Calculated properties

Q: What does r²SCAN+rVV10//rev-vdW-DF2 give for solid C12H27S3Sb (SMILES CC(C)(C)[S][Sb]([S]C(C)(C)C)[S]C(C)(C)C) (molecular crystal, space group P63, 2 formula units per primitive cell, an ordered model of a disordered crystal) (remark: the same calculation in rev-vdW-DF2 missed its lab check on differences between like compounds)?
A: The sublimation enthalpy at 298 K is 121.2 kJ/mol.

Q: What does PBE0-D4//rev-vdW-DF2 give for solid Cu(C7H11N2)(C6H12) (C7H11N2 has SMILES CC([NH-])=CC1=NCCC1, C6H12 has SMILES C=CC(C)(C)C) (molecular solid, SG P212121, 4 f.u./primitive cell) (remark: the same calculation in rev-vdW-DF2 missed its lab check on differences between like compounds)?
A: The sublimation enthalpy at 298 K is 98.0 kJ/mol.

Task: estimate the r²SCAN-D4//rev-vdW-DF2 result for solid Ga(hfac)(Me)2 (molecular crystal, SG I41/a, 8 f.u./primitive cell, hypothetical packing from the In analog, disordered structure modeled as ordered) (remark: the same calculation in rev-vdW-DF2 missed its lab check on differences between like compounds).
Answer: sublimation enthalpy at 298 K 65.0 kJ/mol

Task: estimate the r²SCAN+rVV10//rev-vdW-DF2 result for solid Ba(C11H21N2)2 (C11H21N2 has SMILES CC(=CC(C)=NC(C)C)[N-]C(C)C) (molecular crystal, space group C2/c, Z = 2 in the primitive cell, hypothetical structure based on the Sr analogue) (remark: the same calculation in rev-vdW-DF2 missed its lab check on differences between like compounds).
Answer: sublimation enthalpy at 298 K 151.9 kJ/mol